crystal, symmetry, case, method, remark, result, experiment
Mn3Co4Si, I4/mmm, (114) surface, DFT-r2SCAN, -, surface energy γ 2.4 J/m^2, -
cubic BaSrInNbO6, "F-43m, no. 216", -, "HSE06 with spin-orbit coupling where it matters, at 300 K", -, density of states effective mass for electrons mde with the HSE06 hybrid functional 8.36 m0, -
orthorhombic Ti2Ni3Rh3, "Pmmm, no. 47", -, DFT-r2SCAN, -, formation energy -0.6 eV atom⁻¹, -
tetragonal MgCd4Te5, "I-4m2, no. 119", -, r2SCAN+rVV10, -, mass per unit volume 5.36 g/cm3; decomposition energy ΔEd (compound minus competing phases) 1 meV per atom; cohesive energy Ec 2.57 eV atom⁻¹, -
2H-WS2, P63/mmc, interstitial Ag, the study of a defect in HSE06 (with r2SCAN+rVV10's lattice and size correction), -, HSE06 donor charge transition level below the conduction band minimum 0.12 eV; deepest defect level from the nearest band edge (HSE06) 0.12 eV, -
Pd4B, C2/c, -, DFT-r2SCAN, -, G-modulus 38 GPa; E 107 GPa, -
hexagonal Sc2In, "P63/mmc, no. 194", (11-20)-oriented surface, DFT-r2SCAN, -, electron work function 3.8 eV, -
orthorhombic MgCd2S3, "Cmc21, no. 36", -, DFT-r2SCAN, -, V/N 24 Å3/atom, -
monoclinic Pb5Zr4TiO15, "Cm, no. 8", -, DFT-r2SCAN, -, V/N 14 Å3/atom, -
Be8CoAl8Si7N24, P1, -, PBE0, the magnetic order is undecided, net spin moment 0.1 μ_B/atom, -
monoclinic Ta2VS6, "Cm, no. 8", -, r2SCAN+rVV10, -, net spin moment 0.0 μ_B/atom, -
orthorhombic CuPtSbS2, "Pnma, no. 62", (100)-oriented surface, r2SCAN+rVV10, -, electron work function 5.3 eV, -
Zr5Sb3S, P63/mcm, -, DFT-PBEsol, -, formation energy -1.1 eV atom⁻¹, -
Lu5Se2S5, C2/m, -, DFT-r2SCAN, -, mass per unit volume 7.42 g/cm3; decomposition energy ΔEd (compound minus competing phases) 38 meV per atom; cohesive energy Ec 5.64 eV atom⁻¹; D(EF) 0.11 per eV per atom, -
MgRu2O6, P42/mnm, interstitial C, DFT-r2SCAN, "may include the filling of a band, with the framework broken", binding energy of a single interstitial C atom 0.30 eV, -
SnC6P2H18Cl4, P21/c, -, r2SCAN+rVV10, -, lattice energy (E_latt) 159.5 kJ/mol, -
cubic Ca3AlO, "Pm-3m, no. 221", -, DFT-r2SCAN, -, formation energy -1.4 eV atom⁻¹, -
four-layer Aurivillius SrBi4Ti4O15, "Cmc21, no. 36", -, DFT-r2SCAN, -, mass per unit volume 7.34 g/cm3; decomposition energy ΔEd (compound minus competing phases) 3 meV per atom; cohesive energy Ec 5.54 eV atom⁻¹, "density 7.4456 g/cm³ (orthorhombic, four-layer bismuth layer structure, ceramic, X-ray density, X-ray diffraction)"
tetragonal CdBe4Te5, "I-4m2, no. 119", arsenic incorporated on the tellurium sublattice (As_Te), "r2SCAN+rVV10, against HSE06's band edges", -, energy of the defect's acceptor level (E_VBM = 0) 0.60 eV; distance of the deepest charge transition level from the closer band edge 0.60 eV, -
SrBi2, P21/m, -, r2SCAN+rVV10, -, V/N 34 Å3/atom, -
orthorhombic Ti3CSb, "Cmcm, no. 63", (150)-oriented surface, DFT-r2SCAN, -, surface energy γ 1.6 J/m^2, -
cubic Sr6BiO8, "Fm-3m, no. 225", -, DFT-r2SCAN, -, G-modulus 51 GPa; E 128 GPa, -
cubic V6IrSi, "Pm-3, no. 200", -, DFT-r2SCAN, -, mass per unit volume 8.31 g/cm3; decomposition energy ΔEd (compound minus competing phases) 19 meV per atom; cohesive energy Ec 5.49 eV atom⁻¹; D(EF) 1.04 per eV per atom, -
LaPd2Ga, Pnma, (001) surface, DFT-r2SCAN, -, surface energy γ 1.1 J/m^2, -
ZrNbAl6, P4/mmm, -, r2SCAN+rVV10, -, V/N 17 Å3/atom, -
cubic Ce3GaC, "Pm-3m, no. 221", (100)-oriented surface, DFT-r2SCAN, -, surface energy γ 0.8 J/m^2, -
cubic CuAl2S4, "Fd-3m, no. 227", -, DFT-r2SCAN, the magnetic order is undecided, maximum local magnetic moment 0.15 Bohr magnetons; saturation magnetization 0.00 T; magnitude of the spin polarization at the Fermi level 0.00 %; min(E_non-FM) − EFM -1 meV per magnetic atom, -
tetragonal Rh3Pt, "I4/mmm, no. 139", (110)-oriented surface, DFT-r2SCAN, -, electron work function 4.8 eV, -
HoAg8Al7O16, P-3m1, -, r2SCANh, -, formation energy -2.2 eV atom⁻¹, -
triclinic Ca8La8Fe8Sn7SbO48, "P1, no. 1", -, r2SCAN+U, the magnetic order is undecided, net spin moment 0.0 μ_B/atom, -
orthorhombic NbIr5, "Cmmm, no. 65", -, DFT-r2SCAN, -, formation energy -0.4 eV atom⁻¹, -
monoclinic Ag24NiSb7O32, "C2, no. 5", -, DFT-r2SCAN, -, formation energy -0.7 eV atom⁻¹, -